Within r2SCAN + T-matrix and Boltzmann transport, a Co-on-Al substitution (Co_Al) in w-AlN (charge +1, 5 unpaired electrons, no free-carrier scattering, 1e20 defects/cm³, averaged over directions) (remark: this method missed its lab check on dopants that give free carriers; the defect's scattering is probably a little low; leaves out scattering by the defect's spin or reorientation) is found to have a lattice thermal conductivity at 200 K of 303 W/(m K), a lattice thermal conductivity at 400 K of 140 W/(m K) and a lattice thermal conductivity at 600 K of 94.8 W/(m K).

Within PBEsol (partly with r2SCAN force constants) + T-matrix and Boltzmann transport, B on O's site in bixbyite In2O3 (Ia-3) (charge +5, B relaxed off the site, like an interstitial beside a vacancy, no free-carrier scattering, 1e20 defects/cm³) (remark: the same calculation in r2SCAN missed its lab check on dopants that give free carriers; the defect's scattering is probably a little low) is found to have a lattice thermal conductivity at 200 K of 11.5 W/(m K), a lattice thermal conductivity at 400 K of 6.48 W/(m K) and a lattice thermal conductivity at 600 K of 4.77 W/(m K).

Interstitial Fe in wurtzite GaN (P63mc) (charge +3, 5 unpaired electrons, no free-carrier scattering, 1e20 defects/cm³, averaged over directions) was studied in HSE06 (partly with r2SCAN force constants) + T-matrix and Boltzmann transport (remark: the same calculation in r2SCAN missed its lab check on dopants that give free carriers; the defect's scattering is probably a little low; leaves out scattering by the defect's spin or reorientation), where its lattice thermal conductivity at 200 K equals 146 W/(m K), its lattice thermal conductivity at 400 K equals 74.7 W/(m K) and its lattice thermal conductivity at 600 K equals 53.6 W/(m K).

Interstitial Ni in monoclinic ZrO2 (P21/c) (charge +2, no free-carrier scattering, 1e20 defects/cm³, averaged over directions) was studied in r2SCAN + T-matrix and Boltzmann transport (remark: this method missed its lab check on dopants that give free carriers; the defect's scattering is probably a little low; the host's anharmonic force constants fit less well than usual), where its lattice thermal conductivity at 200 K equals 14.0 W/(m K), its lattice thermal conductivity at 400 K equals 7.26 W/(m K) and its lattice thermal conductivity at 600 K equals 5.15 W/(m K).

Within HSE06 (partly with r2SCAN force constants) + T-matrix and Boltzmann transport, interstitial Fe in BN (F-43m) (charge +1, 1 unpaired electron, no free-carrier scattering, 1e20 defects/cm³) (remark: the same calculation in r2SCAN missed its lab check on dopants that give free carriers; the defect's scattering is probably a little low; leaves out scattering by the defect's spin or reorientation; from a small supercell, whose images affect the defect strongly; rough, as a distortion around the defect is nearly unstable) is found to have a lattice thermal conductivity at 200 K of 262 W/(m K), a lattice thermal conductivity at 400 K of 196 W/(m K) and a lattice thermal conductivity at 600 K of 187 W/(m K).

Within r2SCAN + T-matrix and Boltzmann transport, a S-on-O substitution (S_O) in beta-Ga2O3 (threefold (two octahedral Ga neighbors) O site, charge +2, S relaxed off the site, no free-carrier scattering, 1e20 defects/cm³, averaged over directions) (remark: this method missed its lab check on dopants that give free carriers; the defect's scattering is probably a little low) is found to have a lattice thermal conductivity at 200 K of 22.1 W/(m K), a lattice thermal conductivity at 400 K of 11.2 W/(m K) and a lattice thermal conductivity at 600 K of 7.64 W/(m K).

A Ni-on-In substitution (Ni_In) in zinc-blende InAs (F-43m) (neutral, 3 unpaired electrons, 1e20 defects/cm³) was studied in PBEsol (partly with r2SCAN force constants) + T-matrix and Boltzmann transport (remark: the same calculation in r2SCAN missed its lab check; leaves out scattering by the defect's spin or reorientation; the change in the bonds probably reaches beyond the atoms calculated; from a small supercell, whose images affect the defect strongly; the host's gap nearly or wholly closes in this functional; sensitive to a small gap between the defect's levels), where its lattice thermal conductivity at 200 K equals 19.7 W/(m K), its lattice thermal conductivity at 400 K equals 10.3 W/(m K) and its lattice thermal conductivity at 600 K equals 6.75 W/(m K).

A Pb-on-Ga substitution (Pb_Ga) in rhombohedral ZnInGaO4 (R3m) (ordered model, charge +1, no free-carrier scattering, 1e20 defects/cm³, averaged over directions) was studied in HSE06 (partly with r2SCAN force constants) + T-matrix and Boltzmann transport (remark: the same calculation in r2SCAN missed its lab check on dopants that give free carriers; the defect's scattering is probably a little low; the real, disordered material conducts heat much less well), where its lattice thermal conductivity at 200 K equals 29.4 W/(m K), its lattice thermal conductivity at 400 K equals 13.9 W/(m K) and its lattice thermal conductivity at 600 K equals 9.25 W/(m K).

Pt on Al's site in alpha-Al2O3 (R-3c) (charge -3, Pt relaxed off the site, no free-carrier scattering, 1e20 defects/cm³, averaged over directions) was studied in r2SCAN + T-matrix and Boltzmann transport (remark: this method missed its lab check on dopants that give free carriers; the defect's scattering is probably a little low; may not be converged in the phonon mesh), where its lattice thermal conductivity at 200 K equals 26.8 W/(m K), its lattice thermal conductivity at 400 K equals 16.3 W/(m K) and its lattice thermal conductivity at 600 K equals 12.2 W/(m K).

Within r2SCAN + T-matrix and Boltzmann transport, Er on C's site in C (Fd-3m) (charge +1, no free-carrier scattering, 1e20 defects/cm³) (remark: this method missed its lab check on dopants that give free carriers; may not be converged in the phonon mesh; rough, as its electronic state depends on the k-points; its structure depends on the supercell's size) is found to have a lattice thermal conductivity at 200 K of 312 W/(m K), a lattice thermal conductivity at 400 K of 302 W/(m K) and a lattice thermal conductivity at 600 K of 297 W/(m K).

A B-on-In substitution (B_In) in wurtzite InN (P63mc) (charge +1, 1 unpaired electron, B relaxed off the site, no free-carrier scattering, 1e20 defects/cm³, averaged over directions) was studied in PBEsol (partly with r2SCAN force constants) + T-matrix and Boltzmann transport (remark: the same calculation in r2SCAN missed its lab check on dopants that give free carriers; the defect's scattering is probably a little low; leaves out scattering by the defect's spin or reorientation; from a small supercell, whose images affect the defect strongly; the host's gap nearly or wholly closes in this functional; sensitive to a small gap between the defect's levels), where its lattice thermal conductivity at 200 K equals 55.4 W/(m K), its lattice thermal conductivity at 400 K equals 33.1 W/(m K) and its lattice thermal conductivity at 600 K equals 24.3 W/(m K).

A Fe interstitial (Fe_i) in wurtzite ZnO (P63mc) (charge +3, 5 unpaired electrons, no free-carrier scattering, 1e20 defects/cm³, averaged over directions) was studied in PBEsol (partly with r2SCAN force constants) + T-matrix and Boltzmann transport (remark: the same calculation in r2SCAN missed its lab check on dopants that give free carriers; the defect's scattering is probably a little low; leaves out scattering by the defect's spin or reorientation), where its lattice thermal conductivity at 200 K equals 28.9 W/(m K), its lattice thermal conductivity at 400 K equals 16.9 W/(m K) and its lattice thermal conductivity at 600 K equals 11.9 W/(m K).

Within HSE06 (partly with r2SCAN force constants) + T-matrix and Boltzmann transport, an Ir-on-Ga substitution (Ir_Ga) in cubic GaAs (charge +1, 1 unpaired electron, no free-carrier scattering, 1e20 defects/cm³) (remark: the same calculation in r2SCAN missed its lab check on dopants that give free carriers; the defect's scattering is probably a little low; leaves out scattering by the defect's spin or reorientation; rough, as its electronic state depends on the k-points) is found to have a lattice thermal conductivity at 200 K of 18.7 W/(m K), a lattice thermal conductivity at 400 K of 12.6 W/(m K) and a lattice thermal conductivity at 600 K of 9.57 W/(m K).

Within r2SCAN + T-matrix and Boltzmann transport, a Mn-on-Hf substitution (Mn_Hf) in monoclinic HfO2 (charge -2, 5 unpaired electrons, no free-carrier scattering, 1e20 defects/cm³, averaged over directions) (remark: this method missed its lab check on dopants that give free carriers; the defect's scattering is probably a little low; leaves out scattering by the defect's spin or reorientation; the host's anharmonic force constants fit less well than usual) is found to have a lattice thermal conductivity at 200 K of 17.3 W/(m K), a lattice thermal conductivity at 400 K of 8.66 W/(m K) and a lattice thermal conductivity at 600 K of 5.96 W/(m K).